First-principles data

With PBE, we obtain for orthorhombic ErNiGe3 [Cmmm] a unit cell dimension a of 4.080 Å, a unit-cell edge length b of 21.66 Å and a cell length c of 4.076 Å.